1. an O vacancy near the interface of nitrided SiO2 on the polar faces of 4H-SiC, 0.6 Å into the amorphous SiO2 from interface 2, the C face, (000-1), of 4H-SiC against nitrided SiO2, total charge 0, reaction: Si-C + H2 → Si-H + H-C: HISS (remark: one path at one site in one model; not checked against measurements) E_a,rev 2.79 eV
2. clean Ge(001)-2×1 terminated by a monolayer of Si, reaction BH3(g) → BH2* + H* (dissociative adsorption) at the two atoms of one dimer (bare Si and bare Si), 2.56 nm² simulation cell: r2SCAN+rVV10 (remark: this method missed its lab check on barriers; a higher saddle may lie on the way; the saddle covers only a later part of the step; the saddle covers only part of the step) E_a,rev 0.03 eV
3. α-cristobalite SiO2(101) with 4.9 single silanols per nm², reaction In-O-H* + SiMe3(NMe2) → In-O-SiMe3* + HNMe2 (next cycle's ligand exchange; following O-H* + InMe3 → O-InMe2* + CH4 and then O-InMe2* + H2O → O-InMe(OH)* + CH4 and then O-InMe(OH)* + H2O → O-In(OH)2* + CH4; the grafted In is bonded to one O and one OH of the surface), 1.63 nm² cell: HSE06-D3(BJ)//r2SCAN+rVV10 (remark: r2SCAN+rVV10 missed its lab check on barriers; a higher saddle may lie on the way; a lower path may exist; the saddle covers only a later part of the step; the saddle covers only part of the step; the starting surface has a lower form) ΔE‡_rev (adsorbed products → TS) 1.51 eV
4. bare InP(110), etch step COF2(g) → COF (on 1 P) + F (on 1 In) (COF2 breaking its C-F bond), 1.47 nm² cell: rev-vdW-DF2//r2SCAN+rVV10 (remark: not checked against measurements; the path starts from an adduct; the saddle covers only a later part of the step; the saddle covers only part of the step) reverse reaction barrier 0.42 eV